Computed values

Task: estimate the DD-RSH-CAM result for erbium incorporated on the cadmium sublattice in CdTe (cadmium telluride) (remark: this method missed its lab check).
Answer: most positive stable charge state 1 e and lower limit of the stable charge states 0.00 e

Task: estimate the DD-RSH-CAM result for phosphorus in an interstitial position in zircon (ZrSiO₄) (remark: a lower state may be missing; the guest may have taken a host atom's site; a further charge may be stable; this method missed its lab check).
Answer: most positive stable charge state 5 e

Task: estimate the DD-RSH-CAM result for zinc incorporated on the aluminum sublattice in Al₄Sb₃As (P4̄3m) (ordered alloy) (remark: this method missed its lab check).
Answer: most positive stable charge state 0.00 e and lower limit of the stable charge states -1 e

Q: What does DFT-HSE06 give for rhenium incorporated on the magnesium sublattice in magnesium zinc selenide MgZnSe₂ (P4̄m2) (ordered alloy) (remark: a charge may not be stable; a further charge may be stable)?
A: The most positive stable charge state is 3 e.

Q: What does DFT-HSE06 give for iron in an interstitial position in WO₃ (tungsten trioxide) (P2₁/c) (remark: a lower state may be missing; a further charge may be stable; a charge may not be stable; this method missed its lab check)?
A: The most positive stable charge state is 6 e and the lower limit of the stable charge states is 0.00 e.

Q: What does r2SCAN with HSE06 band edges give for bismuth incorporated on the germanium sublattice in α-quartz germanium dioxide (remark: this method missed its lab check)?
A: The most positive stable charge state is 1 e and the lower limit of the stable charge states is -1 e.

Task: estimate the r2SCAN with HSE06 band edges result for arsenic in an interstitial position in indium aluminum phosphide InAlP₂ (P4̄m2) (remark: a lower state may be missing; a charge may not be stable; a further charge may be stable).
Answer: most positive stable charge state 3 e

Q: What does DFT-HSE06 give for silicon in an interstitial position in indium aluminum arsenide InAl₃As₄ (P4̄3m) (ordered alloy) (remark: a lower state may be missing; the guest may have taken a host atom's site; a further charge may be stable; this method missed its lab check)?
A: The most positive stable charge state is 4 e.

Q: What does r2SCAN with HSE06 band edges give for cerium incorporated on the hafnium sublattice in zircon-type hafnium silicate (remark: not checked against measurements)?
A: The most positive stable charge state is 0.00 e and the lower limit of the stable charge states is -1 e.

Q: What does DFT-HSE06 give for chromium incorporated on the dysprosium sublattice in bixbyite dysprosium oxide (8a site, CN = 6 (O), d_avg = 2.28 Å) (remark: this method missed its lab check)?
A: The most positive stable charge state is 2 e and the lower limit of the stable charge states is -1 e.

Q: What does r2SCAN with HSE06 band edges give for gold incorporated on the yttrium sublattice in YAG (YAG) (Ia3̄d)?
A: The most positive stable charge state is 2 e and the lower limit of the stable charge states is -2 e.

Task: estimate the DFT-HSE06 result for magnesium incorporated on the antimony sublattice in antimonselite (antimony selenide) (substitutional on Wyckoff letter c (multiplicity 4), selenium coordination number 6, mean neighbour distance 2.95 Å) (remark: not checked against measurements).
Answer: most positive stable charge state 1 e and lower limit of the stable charge states -1 e

Task: estimate the r2SCAN with HSE06 band edges result for palladium incorporated on the hafnium sublattice in HfZrO₄ (HZO) (P1̄) (ordered alloy) (remark: a further charge may be stable).
Answer: most positive stable charge state 0.00 e and lower limit of the stable charge states -4 e

Q: What does r2SCAN with HSE06 band edges give for tin incorporated on the gallium sublattice in gallium aluminum arsenide Ga₇AlAs₈ (F4̄3m) (ordered alloy, Wyckoff position 4a, coordinated by 4 As at an average distance of 2.46 Å) (remark: this method missed its lab check)?
A: The most positive stable charge state is 1 e and the lower limit of the stable charge states is 0.00 e.

Task: estimate the r2SCAN with HSE06 band edges result for platinum in an interstitial position in B20 ruthenium monosilicide (remark: a lower state may be missing; this method missed its lab check).
Answer: most positive stable charge state 1 e